SevenNet-0 (machine-learned potential) run on VPtB [Cmcm], (001) surface, 10.2 Å film finished: surface energy = 2.46 J/m2
r²SCAN run on intermetallic MgPt5Zn4 [No. 123], (101) surface, 8.5 Å thick finished: surface energy = 1.83 J/m2
r²SCAN run on Sc2AsTe [No. 194], (11-20) surface, 7.8 Å thick finished: surface energy = 1.09 J/m2
rigid-ion Morse (force field) run on lithium magnesium titanium oxide (Li2MgTiO4) [No. 119], (100) surface, 4.0 Å thick finished: surface energy = 1.01 J/m2
SG4 run on intermetallic ZrMo4 [No. 87], (100) surface, 3.6 Å thick (remark: doubtful: it includes the strain energy of another functional's geometry) finished: surface energy = 2.97 J/m2
HISS run on titanium antimonide (Ti3Sb) [No. 140], (101) surface, 7.0 Å thick (remark: doubtful: it includes the strain energy of another functional's geometry) finished: surface energy = 1.67 J/m2
MEAM (force field) run on intermetallic FeCo3Ni8 [No. 162], (10-10) surface, 7.4 Å thick finished: surface energy = 2.00 J/m2
GGA-PBEsol run on magnesium gallium nitride (Mg6Ga2N) [No. 225], (111) surface, 19.8 Å thick finished: surface energy = 0.76 J/m2
r²SCAN+SOC run on tetragonal silver tetraiodocadmate [No. 121], (101) surface, 22.7 Å thick (remark: doubtful: it includes the strain energy of another functional's geometry) finished: surface energy = 0.10 J/m2
r²SCAN run on BeCd3S2Te2 [R3m], (11-20) surface, 8.4 Å film finished: surface energy = 0.27 J/m2
r²SCAN run on Cu3SbTe4 [No. 31], (010) surface, 14.6 Å thick finished: surface energy = 0.26 J/m2
GGA-PBEsol run on intermetallic PtAu5Ag4 [No. 123], (101) surface, 11.3 Å thick finished: surface energy = 1.33 J/m2